According to r2SCAN+rVV10, monoclinic AsO2 [Pc] has a formation energy of -1.23 eV atom⁻¹. Experiment gives As2O4 (phase not stated) a formation enthalpy of -189.7 kcal/mol (298 K).
At the r2SCAN+U level, CuHgF4 [I4/mcm] shows a formation energy of -1.75 eV atom⁻¹.
At the r2SCAN level, orthorhombic La2Mg4RuAg [Amm2] shows a formation energy of -0.22 eV atom⁻¹.
According to r2SCAN, orthorhombic Co5Rh [Cmmm] has a formation energy of 0.01 eV atom⁻¹.